DFT results

Ca2AuZn6 (space group P-3m1, No. 164)
functional: GGA-PBEsol
calculated bandgap: 0.00 eV

FeRh4Ge3 (space group P4/mmm, No. 123)
functional: HSE06 hybrid DFT
calculated bandgap: 0.00 eV